Crystal; System; Method; Remark; out-of-plane IR intensity per cell [km/mol]
hydroxylated α-cristobalite SiO2(101) (single silanols, 4.9 OH/nm²); "band of the bend of OH bonded to Hf and O (mixed with the torsion of OH bonded to Si; bend of OH bonded to Hf and Si; the lower in wavenumber of 2 such; 2 modes per cell) at the reacting site after the step O-HfCl3* + H2O2 → O-HfCl2(OOH)* + HCl (earlier: HfCl4 binds at O-H and loses Cl as HCl), 1.6 nm² cell"; HSE06-D3(BJ); "not checked against measurements; the product may have lower forms; less sure, as it couples to atoms that were held"; 8.1
bare Si(001)-2×1; band of the antisymmetric deformation of GeH3 bonded to Si (2 modes per cell) at the reacting site after the step GeH4(g) → GeH3* + H* (at the two atoms of one dimer (bare Si and bare Si)), 2.4 nm² cell; DFT (PBEsol); "not checked against measurements; the product may have lower forms"; 1.8
β-Si3N4(0001) covered with NH2 (6.0 nm⁻²) and NH (6.0 nm⁻²); "band of the bend of NH bonded to two Si (the highest in wavenumber of 3 such; one mode per cell) at the reacting site after the step N-H* + HfBr4 → N-HfBr3* + HBr, 1.5 nm² cell"; r2SCAN+rVV10; "not checked against measurements; the product may have lower forms"; 0.0